CH2CHCH adsorbed on Rh(111) precovered with 9.9 O per nm², 1.01 nm² cell / r2SCAN+rVV10//rev-vdW-DF2 (remark: the same calculation in rev-vdW-DF2 missed its lab check on clean surfaces; the layer rearranges into a higher form than its reference, and a lower one may exist; the search may have missed a lower arrangement of the layer; the slab's lower magnetic state isn't used) / formation energy (reference species: CH4(g), H2(g)) 3.73 eV / adsorption energy penalty vs. the clean surface (positive = weaker binding) 1.30 eV
uncovered TiN(100) compared with amorphous SiO2 having an OH density of 4.1 nm⁻², initial uptake of bis(ethylbenzene)molybdenum after the inhibitor pyridine (100 Pa; a layer with a one-molecule gap in each cell wherever it stays), precursor pressure of 10 Pa / transition-state theory on r2SCAN+rVV10 (no better than guessing on published processes) (remark: this method missed its lab check on sticking probabilities; first steps on ideal surfaces, not a film's selectivity; one patch of a glass that a learned potential made; the limits are for a further step that takes 1 s or no time; the slab has a lower form; this approach missed its lab check on selectivity; uptake on SiO2 is rough; uptake on TiN(100) is rough) / lower-bound log₁₀ uptake-rate ratio, TiN(100)/SiO2, at 150 °C -16.4 / lower-bound log₁₀ uptake-rate ratio, TiN(100)/SiO2, at 250 °C -13.3 / lower-bound log₁₀ uptake-rate ratio, TiN(100)/SiO2, at 350 °C -11.1 / upper bound on log10(r_TiN(100)/r_SiO2) at 150 °C -14.9 / upper bound on log10(r_TiN(100)/r_SiO2) at 250 °C -9.4 / upper bound on log10(r_TiN(100)/r_SiO2) at 350 °C -5.7
gas-phase dissociative electron attachment e⁻ + BMe2(NMe3) → BMe(NMe3) + CH3⁻ / r2SCAN-D4//ωB97X-D3(BJ) (remark: not checked against measurements) / thermodynamic threshold (T = 0 K) 3.92 eV
Si(100)-(2×1), with one NH2 and one H on each dimer, and every NH2 on the same side of the row, (dimethylamino)trimethylsilane adsorbed, 1.18 nm² cell / ωB97M-V//r2SCAN+rVV10 (remark: not checked against measurements) / adsorption energy for molecular (undissociated) adsorption, negative if favourable -0.62 eV
amorphous In-Ga-Zn-O (In:Ga:Zn = 1:3:2), Ga atom (bonded to 5 O at 1.88 to 1.97 Å), non-defective cell, melt-quench realization 5 / r2SCAN meta-GGA (remark: such values missed their lab check; a learned potential made the glass) / ⁷¹Ga quadrupole coupling constant (C_Q) 11.3 MHz / EFG asymmetry parameter η 0.25
HI(a) + F(a) → HF(a) + I(a) on Mo(110) / harmonic transition-state theory on optB88-vdW//rev-vdW-DF2 (remark: the same calculation in rev-vdW-DF2 missed its lab check on barriers) / log10 of the forward rate coefficient in s⁻¹ per surface site at 200 °C, for unit coverages of the reactants 12.2 / log10 of the forward rate coefficient in s⁻¹ per surface site at 300 °C, for unit coverages of the reactants 12.3 / log10 of the forward rate coefficient in s⁻¹ per surface site at 400 °C, for unit coverages of the reactants 12.3 / log10 of the reverse rate constant in s⁻¹ at 300 °C, per site at unit coverages 5.8
low-density amorphous structure of InGaZnO4 at 4.75 grams per cubic centimetre, Ga atom (bonded to 4 O; 3.22 Å from the defect) at interstitial H (charge -1; as H on metal; nearest metals Ga at 1.6 Å, Zn at 2.1 Å, Ga at 3.2 Å, Zn at 3.4 Å and In at 3.7 Å) / r2SCAN meta-GGA (remark: not checked against measurements; a learned potential made the glass; usually not the lowest form at this charge; without the cell's charged background, about 0.2 eV higher per unit of positive charge; with the core hole its sign may differ) / initial-state gallium 1s core-electron binding energy minus its mean value in the film without defects -0.61 eV / initial-state Ga 1s core-level binding energy shift relative to the same atom in the defect-free structure -0.04 eV
interstitial silicon just below the Al/Sc-terminated (111) surface of Al3Sc, Si coverage of 1.1 atoms/nm², most favorable site at most 2.15 Å beneath the surface / rev-vdW-DF2 (remark: metastable, as a structure with a displaced host atom lies lower) / maximum host-atom displacement 1.04 Å / E_strain(host) 1.75 eV